Simulation summary

## beta-SiC, silicon-site calcium (Ca(Si)), 1 × 10^20 defects per cm^3, each with charge +1 and 3 unpaired electrons, no phonon scattering by free carriers
r²SCAN + T-matrix and Boltzmann transport results
remark: this method missed its lab check on dopants that give free carriers; leaves out scattering by the defect's spin or reorientation; may not be converged in the phonon mesh
lattice thermal conductivity at 300 K with defect scattering from the mass difference only: 425 W/m·K